Calculated properties

When substitutional Se on the C site in 4H-silicon carbide (P63mc) (4H polytype, charge +1, spin 1/2, on the hexagonal site of C, about Cs symmetry, nucleus: Si with 4 C at 1.87 to 1.90 Å, 3.14 Å from the atom with the most spin, mean of 2 alike) is calculated with PBEsol on HSE06 geometries (remark: rough, as it's sensitive to the k-mesh; the isotropic part lacks core polarization), the ²⁹Si isotropic hf coupling (A_xx + A_yy + A_zz)/3 is -22.8 MHz and the axial spin-dipolar term b of the ²⁹Si A-tensor (A∥ = a_iso + 2b) is -1.28 MHz.
When the complex formed by a substitutional In impurity and a substitutional Pt impurity in silicon-I (charge 0, spin 1/2, about Cs symmetry, nucleus: Si with 1 Pt at 2.32 Å and 3 Si at 2.34 to 2.39 Å, 4.02 Å from the atom with the most spin, mean of 2 alike) is calculated with HSE (remark: the isotropic part lacks core polarization), the ²⁹Si isotropic hf coupling (A_xx + A_yy + A_zz)/3 is -17.7 MHz and the axial spin-dipolar term b of the ²⁹Si A-tensor (A∥ = a_iso + 2b) is -6.75 MHz.